Calculations on a substitutional Ce impurity in cubic diamond (C) (neutral) with HSE (remark: from a small supercell, whose images affect the defect strongly) yield a d(Ce–C) for the 4 closest C atoms of 1.98 angstrom and a stretching force constant between cerium and each of its 4 nearest carbon atoms of 25.0 eV/Å².